r²SCAN predicts that a Sc-for-Nb substitution in D022 Al3Nb (11.1% Sc doping) has a N(E) within ~0.4 eV of E_F of 0.208 states/eV per atom.

r²SCAN+SOC predicts that AgLa3Mg2 [C2/m, no. 12] has a N(E) within ~0.4 eV of E_F of 0.973 states/eV per atom.

r²SCAN predicts that a Pt-for-Nb substitution (12-fold site) in Nb5Se4 [I4/m, no. 87] (6.67% Pt doping) has a N(E) within ~0.4 eV of E_F of 0.507 states/eV per atom.

PBEsol predicts that As3Ga3InSb [R3m, no. 160] has a N(E) within ~0.4 eV of E_F of 0.104 states/eV per atom.

r²SCAN gives a neutral Hf vacancy in Hf2V3Fe [R-3m] (24-atom cell) a N(E) within ~0.4 eV of E_F of 1.151 states/eV per atom.

LDA predicts that IrLiO6Sr3 [R-3c, no. 167] has a N(E) within ~0.4 eV of E_F of 0.446 states/eV per atom, a degree of spin polarisation around E_F of -32.22 % and a maximum local spin moment of 0.994 Bohr magnetons.

SCAN predicts that Au4InSr [F-43m, no. 216] has a N(E) within ~0.4 eV of E_F of 0.465 states/eV per atom.

LDA predicts that a Ga-for-Al substitution (site 3 of 3) in Al5InSc6 [C2/m, no. 12] (1/10 substitution) has a N(E) within ~0.4 eV of E_F of 0.585 states/eV per atom.

r²SCAN+SOC gives Mg14ScY [P4/mmm, no. 123] a N(E) within ~0.4 eV of E_F of 0.482 states/eV per atom.

HSE06 gives a neutral Pd vacancy (next to 6 Ag, 2 Mg and 4 Pd) in Ag5MgPd6 [C2/m, no. 12] (simulation box of 36 atoms) a N(E) within ~0.4 eV of E_F of 0.261 states/eV per atom.

WC predicts that AgCd4Li4Ti [P4/m, no. 83] has a N(E) within ~0.4 eV of E_F of 0.565 states/eV per atom.

r²SCAN predicts that CaNbRu3Ta [I4/mmm, no. 139] has a N(E) within ~0.4 eV of E_F of 0.554 states/eV per atom, a Hill-averaged shear modulus G_H of 79.74 GPa, an E_Hill of 201.6 GPa, an enthalpy of mixing ΔH_mix from the P4/mmm end members CaNb2Ru3 and CaTa2Ru3 of 0.924 meV per atom, a Hill-averaged Poisson ratio of 0.264 and a v_L (polycrystal) of 5.006 km/s.

PBEsol gives a Pt-for-Co substitution in CoSn2 [I4/mcm, no. 140] (1/8 substitution) a N(E) within ~0.4 eV of E_F of 0.509 states/eV per atom.

revTPSS gives Sb2Sc6Zn [P-62m, no. 189] a N(E) within ~0.4 eV of E_F of 1.246 states/eV per atom.

PBEsol predicts that a neutral C-on-Ge antisite in CGeSi3 [R-3m, no. 166] (simulation box of 40 atoms) has a N(E) within ~0.4 eV of E_F of 0.197 states/eV per atom.

PBEsol gives a neutral Ta vacancy in a sheet of Se6TaZr2 (simulation box of 36 atoms) a N(E) within ~0.4 eV of E_F of 0.269 states/eV per atom.